Calculated properties

CoCrB3 in Cmcm, #63 by r²SCAN => volume 7.7 Å³/atom